DFT results

Within HSE06 on r²SCAN geometries, an O atom (bonded to 4 In; 3.06 Å from the defect) at an O vacancy (charge 0; the missing O was bonded to 4 In; nearest metals In at 1.9 Å, In at 2.1 Å, In at 2.3 Å, In at 2.3 Å and In at 3.4 Å) in amorphous 10:1:1 indium-gallium-zinc oxide (remark: such values missed their lab check; a learned potential made the glass) is found to have a quadrupole coupling C_Q of ¹⁷O of 2.18 MHz.
A Zn atom (bonded to 3 O; to 4 O without the defect; 2.14 Å from the defect) at an O vacancy (charge 0; the missing O was bonded to 1 In and 3 Zn; nearest metals In at 1.4 Å, Zn at 1.7 Å, Zn at 2.1 Å, Zn at 2.4 Å and Ga at 3.7 Å) in amorphous InGaZnO4 (cooled at 270 K/ps) was studied in r²SCAN (remark: not checked against measurements; a learned potential made the glass; with the core hole its sign may differ), where its initial-state Zn 1s binding-energy shift (relative to its element's mean in the defect-free film) equals 1.35 eV and its initial-state Zn 1s binding-energy shift (relative to the same atom without the defect) equals 1.13 eV.
The reaction O-H* + HfCl4 → O-HfCl3* + HCl at a full inhibitor layer of benzenethiol (bound by PhSH + OH* → C6H5S* + H2O; 4.2 per nm²), less one molecule per cell, on amorphous HfO2 surface bearing 6.7 OH groups per nm² (1.19 nm² cell, gas at 10 Pa) was studied in transition-state theory on HSE06-D3(BJ)//r²SCAN+rVV10 (remark: not checked against measurements; a higher saddle may lie on the way; no saddle was found; one patch of a glass that a learned potential made; the products lie above the transition state; with estimated vibrations), where its log10 of the net rate per site in s⁻¹, ignoring competing reactions (150 °C) equals -6.0, its log10 of the net rate per site in s⁻¹, ignoring competing reactions (250 °C) equals -2.1 and its log10 of the net rate per site in s⁻¹, ignoring competing reactions (350 °C) equals -1.2.
A C atom (bonded to 3 H and N; 5.1 Å above the adsorbate-free surface's top heavy atom; one of 4 alike) of intact adsorbed Sn(NMe2)4 on uncovered (110) face of molybdenum (coverage 0.89 per nm²) was studied in PBEsol ΔSCF on r²SCAN+rVV10 geometries (remark: not checked against measurements; at best metastable, as a reacted form is lower; the hole is probably overscreened in this small cell; a charge-transfer final state, so the main line may lie higher), where its core-level C 1s binding-energy shift (relative to C bonded to 3 H and N in gaseous Sn(NMe2)4, after adding the adsorbate-free surface's work function) equals -0.63 eV.
the reaction Rh(EtCp)(cod)(g) + 15 (CH3)2NNH2(g) → Rh(s) + 15 CH3NCH2(g) + 15 HCN(g) + 51/2 H2(g) (cod: 1,5-cyclooctadiene) was studied in RPBE//rev-vdW-DF2 (remark: this method missed its lab check, putting depositions too far uphill), where its electronic reaction energy equals 21.75 eV, its reaction free energy with each gas at 1 bar (200 °C) equals -13.35 eV, its reaction free energy with each gas at 1 bar (300 °C) equals -19.12 eV and its reaction free energy with each gas at 1 bar (400 °C) equals -24.97 eV.
Within r²SCAN, an O atom (neighbours Ga at 1.83 Å (which has 3 O), Ga at 1.89 Å (4 O), Zn at 2.13 Å (4 O); 3.15 Å from the defect) at an O vacancy holding one H (charge 0; as H on metal; the missing O was bonded to 3 Ga; nearest metals Ga at 1.7 Å, Ga at 1.9 Å, Ga at 2.2 Å, Zn at 3.1 Å and Ga at 3.1 Å) in gallium zinc oxide (amorphous, 2 Ga per 1 Zn) (remark: a learned potential made the glass; this form is never the stable one in HSE06) is found to have a net s spin on the atom (in its PAW sphere) of 0.004 electrons and a net p spin on the atom (in its PAW sphere) of 0.042 electrons.
NH3* → NH2* + H* on Ru(10-15) precovered with 5.9 C2H5/nm² (1.35 nm² cell) was studied in RPBE//rev-vdW-DF2 (remark: the layer has a lower arrangement that the search missed; the layer rearranges into a higher form than its reference, and a lower one may exist; the search may have missed a lower arrangement of the layer; the reactant is unbound in this method, so this means little), where its activation barrier from the adsorbed reactant equals 1.03 eV.
Within ωB97M-V/SMD//B3LYP-D4 with no outer waters, the aqueous species Ru(C2H3N3)(H2O)5³⁺ (octahedral, doublet, ligand bound by 1 ring N, protonated at ring N; ligand, in any protonation state: 1,2,3-triazole) is found to have a HOMO energy of -10.687 eV, a LUMO energy (may be a diffuse state) of -2.020 eV, a continuum solvation energy of -1803.8 kJ/mol and a dipole moment (about the center of mass) of 7.48 D.
the fragmentation of adsorbed Al(C2H5)2Cl into Al(C2H5)Cl and C2H5 adspecies on Al-terminated Al3Ta(110) was studied in optB88-vdW//rev-vdW-DF2 (remark: this method puts whole depositions too far uphill), where its reaction energy (each species adsorbed separately) equals 0.22 eV.
the second transition state in the aqueous cleavage of the Si-O bond of Si(CH3)3-OSiH3 (a cluster model of a low-k organosilicate) by OH⁻ with N(CH3)4⁺ (3 further explicit waters, etchant at 1 mol/L, its parts already together, associative path; at this point: Si-O breaks) was studied in ωB97M-V/SMD//B3LYP-D4, where its Si-O Wiberg bond order (bond to the leaving group) equals 0.18, its intrinsic atomic orbital charge on the central Si equals 1.52 e and its intrinsic atomic orbital charge on the leaving O equals -1.06 e.
HfCl4 adsorbed on a full inhibitor layer of ethanol (bound by EtOH → C2H5O* + ½ H2; 4.7 per nm²), less one molecule per cell, on bare Cu(111) (1.48 nm² cell, gas at 10 Pa) was studied in transition-state theory on optB88-vdW//r²SCAN+rVV10 (remark: not checked against measurements; includes a rearrangement of the surface; the inhibitors move aside, over an unknown barrier; with estimated vibrations), where its log10 of the equilibrium fractional coverage by the intact molecule, ignoring reactions (250 °C) equals 0.0.
coherently strained Co on Ag(110) was studied in GGA-PBEsol (remark: the same calculation in r2SCAN+rVV10 missed its lab check on wetting), where its energy per atom to add monolayer 1 from the unstrained bulk metal (negative if it wets) equals 1.81 eV, its change in surface energy from the first monolayer, against the bulk metal equals 2.50 J/m², its binding energy per atom of the first monolayer against free atoms (positive if bound) equals 4.01 eV and its energy per atom to bury the first monolayer under the substrate's top layer equals -0.25 eV.
Within LAK on r²SCAN geometries, an O atom (bonded to 2 In and 1 Ga; 3.30 Å from the defect) at interstitial H (charge -1; as a hydroxyl; nearest metals Ga at 2.5 Å, Zn at 2.8 Å, In at 2.9 Å, Ga at 3.0 Å and Zn at 3.3 Å) in amorphous 1:1:2 indium-gallium-zinc oxide (remark: such values missed their lab check; a learned potential made the glass; metals trap two of the electrons, and in HSE06 such forms are almost never as stable as charge +1; includes a lasting rearrangement of the glass) is found to have a quadrupole coupling C_Q of ¹⁷O of 5.07 MHz.
the reaction CHC* → CH* + C* on Si-terminated C54-TiSi2(111) was studied in optB88-vdW//rev-vdW-DF2 (remark: not checked against measurements; the surface itself rearranges), where its reaction energy (each species adsorbed separately) equals -0.32 eV.
the gas-phase dissociation SnFBr → SnF + Br was studied in B2GP-PLYP-D3(BJ)//ωB97X-D3(BJ) (remark: not checked against measurements), where its bond dissociation energy at 0 K equals 3.49 eV.
Cleavage through a sheet of Se on Co sites in the (0001) plane of Co (space group P63/mmc) (4.78 Se per nm² or 1 per 4 primitive cells of the plane, neutral cell, cut between atomic planes 1.98 Å apart) was studied in GGA-PBEsol (remark: not checked against measurements), where its change in the rigid work of separation per Se atom (from the pure crystal's) equals -1.78 eV, its peak traction (in rigid separation) equals 27.2 GPa and its relative change in the peak traction (from the pure crystal's) equals -25.0 %.
Within HSE06 on r²SCAN+rVV10 geometries, B3-type GaN with In at 41.7% cation-site occupancy (stress-free, one quasi-random Ga28In20N48 cell) (remark: not checked against measurements) is found to have an energy relative to the wurtzite phase of 12.8 meV per formula unit.
Within transition-state theory on rev-vdW-DF2//r²SCAN+rVV10, the reaction O-H* + Si2Cl6 → O-Si(SiCl3)Cl2* + HCl (first ligand exchange; SiCl3 = trichlorosilyl) on amorphous SiO2 with 4.1 OH per nm² (1.45 nm² cell) (remark: r2SCAN+rVV10 missed its lab check on barriers; one patch of a glass that a learned potential made) is found to have a log10 of the rate constant of crossing the barrier in s⁻¹ (from the adsorbed state, 300 °C) of 4.2 and a log10 of the rate constant of crossing the barrier in s⁻¹ (from the adsorbed state, 400 °C) of 5.3.
one Cu atom on free-standing monolayer InSe with one Se vacancy in the upper face was studied in RPBE on r²SCAN+rVV10 geometries (remark: the same calculation in r2SCAN+rVV10 missed its lab check), where its binding energy (at its deepest site, against the free atom, positive if bound) equals 1.91 eV, its energy relative to the free atom (at the transition state for passing through) equals -0.91 eV, its energy relative to an adatom on the pristine sheet (at its deepest site) equals -1.14 eV and its energy relative to an adatom on the pristine sheet (at the transition state for passing through) equals -0.14 eV.
TiRuSi (space group Pnma) (r2SCAN structure, axes b < a < c) was studied in HSE06 + Boltzmann transport with a constant relaxation time (remark: the same calculation in r2SCAN missed its lab check on Hall coefficients for a constant mean free path; its Fermi surface is small, so slight doping could change this greatly; the mean Hall coefficient's sign depends on the scattering that is assumed), where its ordinary weak-field Hall coefficient at 295 K (negative if electron-like) (field along a) equals 198 ×10⁻¹⁰ m³/C, its ordinary weak-field Hall coefficient at 295 K (negative if electron-like) (field along b) equals 115 ×10⁻¹⁰ m³/C, its ordinary weak-field Hall coefficient at 295 K (negative if electron-like) (field along c) equals 54.4 ×10⁻¹⁰ m³/C and its ordinary weak-field Hall coefficient at 295 K (negative if electron-like) (averaged over directions) equals 123 ×10⁻¹⁰ m³/C.
An In atom (bonded to 5 O; 2.78 Å from the defect) at interstitial H (charge -1; as a hydroxyl; nearest metals In at 2.6 Å, In at 2.6 Å, In at 2.8 Å, Zn at 3.1 Å and In at 3.2 Å) in amorphous 2:2:1 indium-gallium-zinc oxide was studied in LAK on r²SCAN geometries (remark: such values missed their lab check, which had only other elements; a learned potential made the glass; metals trap two of the electrons, and in HSE06 such forms are almost never as stable as charge +1; includes a lasting rearrangement of the glass), where its quadrupole coupling C_Q of ¹¹⁵In equals 71 MHz.
Within transition-state theory on r²SCAN+rVV10, the reaction Si-CH3 + H2O → Si-OH + CH4 of one molecule with one Si-CH3 bond in amorphous SiCN:H with a hydrogen content of 39 at.% (simulation cell Si36N22C28H54) (at one 1.87 Å bond picked as typical, with the attacked Si bonded to 2 N and 2 C, and the leaving C to 3 H and 1 Si at angles of 110°, 111° and 113° to the bond) (remark: not checked against measurements; the glass is a bond-switching model; no tunnelling or back reaction) is found to have a log10 of the prefactor in s⁻¹ (including the zero-point term, 25 °C) of 14.2, a log10 of the rate constant in s⁻¹ (once the molecule is beside the bond, 400 °C) of -5.9, a log10 of the rate per bond in s⁻¹ (in equilibrium with the gas at 1 bar, 400 °C) of -8.6, a log10 of the prefactor in s⁻¹ (including the zero-point term, 400 °C) of 13.0, a log10 of the rate constant in s⁻¹ (once the molecule is beside the bond, 900 °C) of 1.8 and a log10 of the rate per bond in s⁻¹ (in equilibrium with the gas at 1 bar, 900 °C) of -2.6.
One impact of a neutral 25 eV Ar atom on monolayer of MoS2 (incident along the normal, on a line that passes 0.98 Å from S at the top and 1.12 Å from Mo 1.6 Å below the top, slab at 0 K, depths below the host's highest atom, negative above it) was studied in r²SCAN molecular dynamics (remark: one trajectory, not a mean), where its distance from the projectile to its nearest atom (at 1.2 fs) equals 3.70 Å, its distance from the projectile to its nearest atom (at 7.1 fs) equals 3.08 Å, its distance from the projectile to its nearest atom (at 13.1 fs) equals 2.48 Å, its distance from the projectile to its nearest atom (at 19.3 fs) equals 1.96 Å, its distance from the projectile to its nearest atom (at 26.6 fs) equals 1.73 Å and its distance from the projectile to its nearest atom (at 39.6 fs) equals 2.01 Å.
adsorbed CH3F on Pt(111) was studied in RPBE//rev-vdW-DF2 (remark: the same calculation in rev-vdW-DF2 missed its lab check), where its adsorption energy (negative if bound) equals 0.13 eV and its formation energy (against CH4(g), HF(g) and H2(g)) equals 1.34 eV.